Q: What does r2SCAN give for GaInY4 [P21/m, No. 11]?
A: The volume is 28.0 Å³ per atom.

Q: What does r2SCAN give for Ag6AtCl5 [C2/m, No. 12]?
A: The volume is 23.0 Å³ per atom.